Task: estimate the GGA-PBEsol result for the (750) facet of cubic W (wolfram) [Im-3m] (unreconstructed (110) vicinal) (remark: not checked against measurements).
Answer: γ_surf 3.9 J m⁻²
Experiment gives W (Im-3m) a mean surface energy of 2.9 J/m² (crystal-vapour).

Q: What does BEEF-vdW on rescaled rev-vdW-DF2 geometries give for Mo in place of one Ti atom 1.3 Å below the Al-terminated Al3Ti(110) surface (remark: the same calculation in rev-vdW-DF2 missed its lab check on pure metals)?
A: The substitution energy of Mo for Ti relative to bulk Mo and bulk Ti is 0.04 eV and the segregation energy E_seg with respect to the same type of site at a depth of 4.0 Å (negative if this site is favoured) is -0.04 eV.

Q: What does LC-ωPBE-D3(BJ)/SMD//B3LYP-D4 give for the oxidative attack of peracetic acid on the Ge–Si bond of GeH(GeH3)(SiH3)–SiH3 (a cluster mimicking SiGe) in aqueous medium (extra explicit H2O: 3, etchant: 1 mol/L, mechanism: one-step oxidation) (remark: this method missed its lab check; the change with temperature is unreliable; ωB97M-V's barriers for Ge and SiGe are far above those from measured etch rates)?
A: The log10(k_Eyring/s⁻¹) per bond at 80 °C with 1 mol/L etchant is -7.6.

Task: estimate the ωB97M(2)//PBE0-D3(BJ) result for the gas-phase reaction SnH3(iPr) → SnH2 + C3H8 (remark: not checked against measurements).
Answer: ΔH‡ (298 K), one step 221.9 kJ/mol

Task: estimate the r²SCAN-D4//ωB97X-D3(BJ) result for the vapor-phase elimination of atomic F from SiFClBrI to give SiClBrI (remark: not checked against measurements).
Answer: dissociation energy at 0 K 6.21 eV

Q: What does r²SCAN give for a Zn atom (bonded to 4 O; 3.21 Å from the defect) at an O vacancy (charge +2; the missing O was bonded to 1 In, 1 Ga and 2 Zn; nearest metals Ga at 2.4 Å, In at 2.5 Å, Zn at 2.5 Å, Zn at 2.8 Å and Ga at 3.2 Å) in low-density amorphous InGaZnO4 (5.53 g/cm³) (remark: not checked against measurements; a learned potential made the glass; without the cell's charged background, about 0.2 eV higher per unit of positive charge; with the core hole its sign may differ)?
A: The ΔEB(Zn 1s, initial state) with respect to the pristine-film Zn average is 0.24 eV and the initial-state Zn 1s core-level binding energy shift relative to the same atom in the defect-free structure is 0.19 eV.

Task: estimate the ωB97X-D3(BJ) result for gaseous SnCl3(OAc) (name: (acetato)trichlorotin).
Answer: Hirshfeld partial charge on tin 0.62 e, min. signed Hirshfeld charge on one Cl atom -0.18 e, highest net charge on an individual chlorine atom from Hirshfeld population analysis -0.16 e and Hirshfeld charge on the acetato ligand -0.13 e

Q: What does RPBE on rescaled r²SCAN geometries give for the Cu-Cu pair (Cu on Al's site) in cubic Al (aluminium) [Fm-3m] (periodic simulation cell of 108 sites) (remark: the same calculation in r2SCAN missed its lab check on indium's pairs in Cu and Ag; takes r2SCAN's k-mesh correction, which is too large for this functional; may not be converged with the k-mesh)?
A: The binding energy of the lowest-energy configuration found (positive = attractive) is 0.067 eV.

Q: What does GGA-PBEsol give for ZrO2:N in the monoclinic P21/c phase, N on 3.12% of the anion sublattice, compensating V_O on 1.56% of sites (lattice-matched to the (111) plane of the polar phase at +2% biaxial strain, in its own lowest-energy orientation, Zr32O61N2 supercell) (remark: not checked against measurements)?
A: The mean strain-clamped static permittivity, electronic plus ionic is 22.0, the static εzz at fixed strain, z along the film normal, the long axis at about 55° and the twofold axis at about 55° to z, and z within the obtuse angle is 22.4, the average high-frequency dielectric constant ε∞ is 5.56, the smallest principal static relative permittivity, strain-clamped is 18.7, the ε2^S (static, ε1^S ≤ ε2^S ≤ ε3^S, principal values) is 23.3 and the highest principal static k value at fixed strain is 24.1.

Q: What does r²SCAN give for L12 Zr3Al (remark: not checked against measurements)?
A: The SF,open/SF,total is 71 % and the contribution of closed hole sheets to the total Fermi surface area is 29 %.

Task: estimate the DD-PBE0 on HSE06 geometries result for a vacancy of N next to a vacancy of Si in Si2N2O [Cmc21] (charge +1, spin 1, about C1 symmetry, nucleus: N with 1 N at 1.40 Å and 2 Si at 1.82 to 1.95 Å, 5.05 Å from the atom with the most spin).
Answer: isotropic ¹⁴N hfcc 12.0 MHz, dipolar hyperfine coupling T of ¹⁴N (A∥ = A_iso + 2T) 12.7 MHz and local spin population from Voronoi analysis 0.477 electrons

Task: estimate the RPBE ΔSCF on r²SCAN+rVV10 geometries result for an N atom (bonded to N, and to Al and 2 Ni of the surface) of intact adsorbed N2O on bare NiAl(110) (coverage 1.08 per nm²) (remark: its lab check passed, but had no case like this; at best metastable, as a reacted form is lower).
Answer: N 1s BE (vs. EF, one-point calibration to experiment) 398.08 eV

Task: estimate the transition-state theory on HSE06-D3(BJ)//r²SCAN+rVV10 result for methoxo(methyl)bis(methylcyclopentadienyl)hafnium adsorbed on amorphous SiO2 with 4.1 OH per nm² (1.45 nm² cell) (remark: not checked against measurements; one patch of a glass that a learned potential made; the reference surface relaxed to a lower form; the slab has a lower form).
Answer: Arrhenius E_des for intact molecular desorption at 250 °C 1.61 eV, log10 of the first-order rate constant for molecular desorption in s⁻¹ at 150 °C 0.8, log10 of the first-order rate constant for molecular desorption in s⁻¹ at 250 °C 4.5, log10 of the first-order rate constant for molecular desorption in s⁻¹ at 350 °C 6.9 and log10 of the first-order rate constant for molecular desorption in s⁻¹ at 450 °C 8.7

Task: estimate the PBE0-D3(BJ)//ωB97X-D3(BJ) result for the gas-phase dissociative ionization e⁻ + MoO2Cl2(OH2) → MoOCl2(OH2) + O⁺ + 2 e⁻ (remark: not checked against measurements).
Answer: thermochemical threshold at 0 K 19.24 eV

Task: estimate the RPBE result for Cu (fcc) sigma-9 (221)[1-10] symmetric tilt boundary containing Pb (one segregated atom for every 0.77 nm² of boundary) (remark: only its sign in r2SCAN was checked against measurements).
Answer: Rice-Wang embrittlement energy per solute atom, signed negative for embrittlers and positive for cohesion enhancers, solute not redistributed after cleavage -1.49 eV

Task: estimate the PBEsol + Boltzmann transport with a constant mean free path result for Ca5Hg3 [I4/mcm] (r2SCAN structure) (remark: not checked against measurements).
Answer: orbital contribution to the transverse MR ratio (3-axis avg., B·λ = 100 T·nm) 8.3 %, orbital contribution to the transverse MR ratio (3-axis avg., B·λ = 1000 T·nm) 120 %, longitudinal orbital magnetoresistance Δρ/ρ at Bℓ = 100 T nm, averaged over three axes 3.9 % and longitudinal orbital magnetoresistance Δρ/ρ at Bℓ = 1000 T nm, averaged over three axes 39 %